Calculated properties

monoclinic manganese gallium oxide (C2/m), (110) slab, 14.3 Å thick layer / PBEsol (remark: not the ground state) / highest spin moment of any atom 4.245 Bohr magnetons
monoclinic ordered MnClBr₀.₅I₀.₅ (Cm) / vdW-DF-cx / highest spin moment of any atom 4.488 Bohr magnetons
Mn2IrGa (P4/mmm) / BLYP (remark: not the ground state) / highest spin moment of any atom 2.498 Bohr magnetons
monoclinic MoNa₂Cl₂F₄ (C2/m) / HSE06 / highest spin moment of any atom 1.710 Bohr magnetons
monoclinic wolframite-type CuWO4 (P2/c), (001) surface, 5.0 Å film / HSE06 (remark: not the ground state) / highest spin moment of any atom 0.768 Bohr magnetons
monoclinic CoBa₂B₂O₆ (C2/m), (100) slab, 12.5 Å thick layer / TASK (remark: not the ground state) / highest spin moment of any atom 2.756 Bohr magnetons
rhombohedral ZrFe₆Ge₄ (R3̄m), (0001) slab, 6.6 Å thick layer / r2SCAN (remark: not the ground state) / highest spin moment of any atom 2.965 Bohr magnetons
cubic Pd₃U₃Sb₄ (I4̄3d) / PBEsol / highest spin moment of any atom 1.919 Bohr magnetons
orthorhombic FeLiO₃ (Pnna), (100) slab, 4.8 Å thick layer / r2SCAN (remark: not the ground state; doubtful: the result may have an error that comes from the set-up or the analysis) / highest spin moment of any atom 2.103 Bohr magnetons
BaSr3O4 (Pm-3m), As substituting for O (next to 6 Sr), 1 in 16 / r2SCAN+D4 (remark: doubtful: differences from other cells or methods may come from unequal k-meshes, smearings or other settings) / highest spin moment of any atom 0.512 Bohr magnetons
trigonal VZrAt₆ (P3̄1m), Zr_At⁰, supercell of 24 atoms / HSE06+D3(BJ) / highest spin moment of any atom 2.673 Bohr magnetons
rhombohedral Eu₂PBr (R3̄m), (112̄0) slab, 4.2 Å thick layer / r2SCAN / highest spin moment of any atom 6.579 Bohr magnetons
inverse trirutile WCr₂O₆ (P4₂/mnm), (100) slab, 6.8 Å thick layer / HSE06 (remark: not the ground state) / highest spin moment of any atom 2.580 Bohr magnetons
trigonal CrCdTlCl₆ (P312) / EV93 / highest spin moment of any atom 2.898 Bohr magnetons
trigonal vanadium trichloride (P3̄1m) / MS1 / highest spin moment of any atom 1.867 Bohr magnetons
tetragonal MnY₂AsO₈ (I4̄m2), (100) slab, 10.6 Å thick layer / r2SCAN+rVV10 / highest spin moment of any atom 1.512 Bohr magnetons